| Formula | Symmetry | Theory | Result |
|---|---|---|---|
| double perovskite Ca2NiWO6 | - | r²SCAN+U | mass per unit volume 6.05 g/cm3; energy relative to the most stable decomposition products -3 meV/atom |
| Sc4PdPt2 | R-3m | DFT (r2SCAN) | mass per unit volume 8.22 g/cm3; energy relative to the most stable decomposition products 12 meV/atom; cohesive energy (E_coh) 5.59 eV per atom; D(EF) 0.51 per eV per atom |